N on Si's site near the interface of nitrided SiO2 on Si(001), in the silicon, 2.6 Å away from interface 1 by TASK (remark: one site in one model; one charge is only metastable; includes a wider rearrangement of the stack; the same calculation in HSE06 missed its lab check) → (-1/-2) charge transition level above the Si VBM 1.10 eV